[r2SCAN meta-GGA] SrRuIrO6 (space group P312), at 600 K: phonon frequency at which cumulative κ_lat reaches 50% of the total = 62 cm-1, phonon frequency at which cumulative κ_lat reaches 90% of the total = 168 cm-1
[r2SCAN+rVV10] CdI2-type ZrTe2, for T = 300 K: phonon frequency at which cumulative κ_lat reaches 50% of the total = 45 cm-1, phonon frequency at which cumulative κ_lat reaches 90% of the total = 115 cm-1
[r2SCAN meta-GGA] orthorhombic BaCaPb (space group #62), for T = 600 K: phonon frequency at which cumulative κ_lat reaches 50% of the total = 33 cm-1, phonon frequency at which cumulative κ_lat reaches 90% of the total = 55 cm-1
[r2SCAN meta-GGA] monoclinic BeP2O6 (space group #14), for T = 600 K: phonon frequency at which cumulative κ_lat reaches 50% of the total = 126 cm-1, phonon frequency at which cumulative κ_lat reaches 90% of the total = 669 cm-1
[r2SCAN meta-GGA] monoclinic ordered Ga0.75Al0.25N (space group #6), for T = 600 K: phonon frequency at which cumulative κ_lat reaches 50% of the total = 93 cm-1, phonon frequency at which cumulative κ_lat reaches 90% of the total = 202 cm-1
[r2SCAN meta-GGA] monoclinic BaTeO4 (space group #14), for T = 600 K: phonon frequency at which cumulative κ_lat reaches 50% of the total = 48 cm-1, phonon frequency at which cumulative κ_lat reaches 90% of the total = 353 cm-1
[r2SCAN+rVV10] cubic Sr3LaP3 (space group #198), for T = 600 K: phonon frequency at which cumulative κ_lat reaches 50% of the total = 43 cm-1, phonon frequency at which cumulative κ_lat reaches 90% of the total = 109 cm-1
[r2SCAN meta-GGA] trigonal SrMg2F6 (space group #162), for T = 600 K: phonon frequency at which cumulative κ_lat reaches 50% of the total = 69 cm-1, phonon frequency at which cumulative κ_lat reaches 90% of the total = 228 cm-1
[r2SCAN meta-GGA] In2IrO6 (space group Pnnm), at 600 K: phonon frequency at which cumulative κ_lat reaches 50% of the total = 50 cm-1, phonon frequency at which cumulative κ_lat reaches 90% of the total = 145 cm-1
[r2SCAN+rVV10] Ba4SnP4 (space group P42/nmc), at 300 K: phonon frequency at which cumulative κ_lat reaches 50% of the total = 28 cm-1, phonon frequency at which cumulative κ_lat reaches 90% of the total = 65 cm-1
[r2SCAN+U] monoclinic CaW2O6 (space group #12), for T = 600 K: phonon frequency at which cumulative κ_lat reaches 50% of the total = 63 cm-1, phonon frequency at which cumulative κ_lat reaches 90% of the total = 263 cm-1
[r2SCAN meta-GGA] trigonal Sr3Ga3NbSi2O14 (space group #150), for T = 300 K: phonon frequency at which cumulative κ_lat reaches 50% of the total = 55 cm-1, phonon frequency at which cumulative κ_lat reaches 90% of the total = 240 cm-1
[r2SCAN meta-GGA] monoclinic MgTeO4 (space group #13), for T = 300 K: phonon frequency at which cumulative κ_lat reaches 50% of the total = 83 cm-1, phonon frequency at which cumulative κ_lat reaches 90% of the total = 274 cm-1
[r2SCAN meta-GGA] orthorhombic SrSc2S4 (space group #62), for T = 300 K: phonon frequency at which cumulative κ_lat reaches 50% of the total = 67 cm-1, phonon frequency at which cumulative κ_lat reaches 90% of the total = 183 cm-1
[r2SCAN+rVV10] orthorhombic Ba2MgSe3 (space group #62), for T = 300 K: phonon frequency at which cumulative κ_lat reaches 50% of the total = 39 cm-1, phonon frequency at which cumulative κ_lat reaches 90% of the total = 95 cm-1
[r2SCAN meta-GGA] ilmenite CdSnO3, for T = 300 K: phonon frequency at which cumulative κ_lat reaches 50% of the total = 52 cm-1, phonon frequency at which cumulative κ_lat reaches 90% of the total = 128 cm-1
[r2SCAN+rVV10] rhombohedral Mn3PS8 (space group #166), for T = 300 K: phonon frequency at which cumulative κ_lat reaches 50% of the total = 85 cm-1, phonon frequency at which cumulative κ_lat reaches 90% of the total = 189 cm-1
[r2SCAN meta-GGA] TlSrVO4 (space group P212121), at 300 K: phonon frequency at which cumulative κ_lat reaches 50% of the total = 35 cm-1, phonon frequency at which cumulative κ_lat reaches 90% of the total = 218 cm-1
[r2SCAN meta-GGA] tetragonal Mg2NF (space group #141), for T = 300 K: phonon frequency at which cumulative κ_lat reaches 50% of the total = 88 cm-1, phonon frequency at which cumulative κ_lat reaches 90% of the total = 267 cm-1
[r2SCAN meta-GGA] monoclinic NaP4N7 (space group #15), for T = 600 K: phonon frequency at which cumulative κ_lat reaches 50% of the total = 98 cm-1, phonon frequency at which cumulative κ_lat reaches 90% of the total = 417 cm-1
[r2SCAN meta-GGA] monoclinic GdBi2AuO6 (space group #10), for T = 600 K: phonon frequency at which cumulative κ_lat reaches 50% of the total = 44 cm-1, phonon frequency at which cumulative κ_lat reaches 90% of the total = 218 cm-1
[r2SCAN+U] rhombohedral MgMnGa2O6 (space group #146), for T = 600 K: phonon frequency at which cumulative κ_lat reaches 50% of the total = 84 cm-1, phonon frequency at which cumulative κ_lat reaches 90% of the total = 175 cm-1
[r2SCAN meta-GGA] orthorhombic ZnAs, for T = 300 K: phonon frequency at which cumulative κ_lat reaches 50% of the total = 37 cm-1, phonon frequency at which cumulative κ_lat reaches 90% of the total = 78 cm-1
[r2SCAN meta-GGA] tetragonal AlTiN2 (space group #123), for T = 300 K: phonon frequency at which cumulative κ_lat reaches 50% of the total = 164 cm-1, phonon frequency at which cumulative κ_lat reaches 90% of the total = 314 cm-1
[r2SCAN meta-GGA] tetragonal RbAgO (space group #139), for T = 300 K: phonon frequency at which cumulative κ_lat reaches 50% of the total = 32 cm-1, phonon frequency at which cumulative κ_lat reaches 90% of the total = 75 cm-1
[r2SCAN+U] triclinic NaTiSi2O6 (space group #2), for T = 600 K: phonon frequency at which cumulative κ_lat reaches 50% of the total = 89 cm-1, phonon frequency at which cumulative κ_lat reaches 90% of the total = 511 cm-1
[r2SCAN meta-GGA] HoBi2O4Cl (space group P4/mmm), at 600 K: phonon frequency at which cumulative κ_lat reaches 50% of the total = 61 cm-1, phonon frequency at which cumulative κ_lat reaches 90% of the total = 334 cm-1
[r2SCAN+rVV10] Cd4Se3S (space group Pmn21), at 300 K: phonon frequency at which cumulative κ_lat reaches 50% of the total = 25 cm-1, phonon frequency at which cumulative κ_lat reaches 90% of the total = 63 cm-1
[r2SCAN meta-GGA] tetragonal CuGaSiSe4 (space group #82), for T = 600 K: phonon frequency at which cumulative κ_lat reaches 50% of the total = 37 cm-1, phonon frequency at which cumulative κ_lat reaches 90% of the total = 59 cm-1
[r2SCAN meta-GGA] β-OsP4, for T = 300 K: phonon frequency at which cumulative κ_lat reaches 50% of the total = 73 cm-1, phonon frequency at which cumulative κ_lat reaches 90% of the total = 133 cm-1
[r2SCAN meta-GGA] monoclinic SnTaO3 (space group #5), for T = 300 K: phonon frequency at which cumulative κ_lat reaches 50% of the total = 47 cm-1, phonon frequency at which cumulative κ_lat reaches 90% of the total = 189 cm-1
[r2SCAN+U] NiTeO4 (space group P21/c), at 300 K: phonon frequency at which cumulative κ_lat reaches 50% of the total = 92 cm-1, phonon frequency at which cumulative κ_lat reaches 90% of the total = 200 cm-1